First-principles data

amorphous gallium zinc oxide with an atomic Ga:Zn ratio of 1:1, O atom (bonded to 1 Ga and 2 Zn; 2.13 Å from the defect) at an O vacancy holding two H (charge +2; as one H on metal and a hydroxyl; the missing O was bonded to 2 Ga and 1 Zn; nearest metals Ga at 1.5 Å, Zn at 2.4 Å, Ga at 2.5 Å, Zn at 3.1 Å and Zn at 3.3 Å) by HSE06 on r2SCAN geometries (remark: such values missed their lab check; a learned potential made the glass) => ¹⁷O C_Q 4.29 MHz
non-crystalline In–Ga–Zn oxide with [In]:[Ga]:[Zn] = 3:1:1, O atom (bonded to 2 In and 1 Zn; 1.93 Å from the defect) at an O vacancy holding two H (charge +2; as one H on metal and a hydroxyl; the missing O was bonded to 2 In and 1 Ga; nearest metals Ga at 1.7 Å, In at 2.3 Å, In at 2.9 Å, In at 3.3 Å and Zn at 3.4 Å) by HSE06 on r2SCAN geometries (remark: such values missed their lab check; a learned potential made the glass; includes a lasting rearrangement of the glass) => ¹⁷O C_Q -5.08 MHz
non-crystalline In–Ga–Zn oxide with [In]:[Ga]:[Zn] = 2:3:1, O atom (bonded to 2 Ga and 1 Zn at 1.83 to 1.92 Å), defect-free, quenched sample 4 by HSE06 on r2SCAN geometries (remark: such values missed their lab check; a learned potential made the glass) => ¹⁷O C_Q 4.89 MHz
amorphous Ga-Zn oxide (Ga:Zn = 2:1), O atom (neighbours Ga at 1.84 Å (which has 3 O), Zn at 1.86 Å (3 O), Zn at 1.93 Å (4 O); 2.34 Å from the defect) at an O vacancy (charge 0; the missing O was bonded to 2 Ga and 1 Zn; nearest metals Ga at 1.5 Å, Ga at 1.6 Å, Zn at 2.4 Å, Zn at 3.1 Å and Ga at 3.2 Å) by DFT (r2SCAN) (remark: such values missed their lab check; a learned potential made the glass) => ¹⁷O C_Q 4.37 MHz, EFG asymmetry parameter η 0.51
amorphous indium gallium oxide with an atomic In:Ga ratio of 1:2, O atom (bonded to 1 In and 2 Ga; 2.68 Å from the defect) at interstitial H (charge -1; as H on metal; nearest metals Ga at 1.6 Å, Ga at 2.2 Å, Ga at 2.6 Å, In at 2.8 Å and Ga at 3.1 Å) by LAK on r2SCAN geometries (remark: such values missed their lab check; a learned potential made the glass; usually not the lowest form at this charge) => ¹⁷O C_Q 4.60 MHz
amorphous gallium zinc oxide with an atomic Ga:Zn ratio of 5:1, O atom (bonded to 3 Ga; 3.26 Å from the defect) at an O vacancy (charge 0; the missing O was bonded to 2 Ga and 1 Zn; nearest metals Ga at 1.2 Å, Ga at 1.6 Å, Zn at 2.5 Å, Ga at 3.1 Å and Ga at 3.3 Å) by DFT (r2SCAN) (remark: such values missed their lab check; a learned potential made the glass) => ¹⁷O C_Q 5.77 MHz, EFG asymmetry parameter η 0.39
amorphous indium gallium oxide with an atomic In:Ga ratio of 1:5, O atom (bonded to 1 In and 2 Ga; 2.99 Å from the defect) at an O vacancy holding one H (charge +1; as H on metal; the missing O was bonded to 3 Ga; nearest metals Ga at 1.9 Å, Ga at 2.2 Å, Ga at 2.5 Å, Ga at 3.4 Å and Ga at 3.4 Å) by HSE06 on r2SCAN geometries (remark: such values missed their lab check; a learned potential made the glass; includes a lasting rearrangement of the glass; the sign means little, as η is near 1) => ¹⁷O C_Q 4.60 MHz
non-crystalline In–Ga–Zn oxide with [In]:[Ga]:[Zn] = 1:3:6, O atom (of a hydroxyl; neighbours Zn at 1.97 Å (which has 4 O), Zn at 2.10 Å (3 O), Zn at 2.12 Å (4 O); H at 0.973 Å; 0.97 Å from the defect) at interstitial H (charge -1; as a hydroxyl; nearest metals Zn at 2.6 Å, Zn at 2.7 Å, Zn at 2.9 Å, Ga at 3.0 Å and In at 3.2 Å) by HSE06 on r2SCAN geometries (remark: such values missed their lab check; a learned potential made the glass; it may ionize in a larger cell; metals trap two of the electrons, and in HSE06 such forms are almost never as stable as charge +1) => ¹⁷O C_Q -7.04 MHz, EFG asymmetry parameter η 0.49